Simulation summary

When a (101)-oriented surface of BiSn2Sr5 in I4/mcm, no. 140 is calculated with r2SCAN meta-GGA (remark: perhaps lowered by a distortion), the surface energy σ is 0.63 J m-2.
When the (110) surface of Sc3IrO in Cmcm is calculated with r2SCAN meta-GGA, the surface energy σ is 1.40 J m-2.
When a (100)-oriented surface of Au4Sb2O5 in Pnna, no. 52 is calculated with r2SCAN meta-GGA, the surface energy σ is 0.38 J m-2.
When the (110) surface of Zr2TiSnO8 in P2 is calculated with r2SCAN meta-GGA, the surface energy σ is 1.42 J m-2.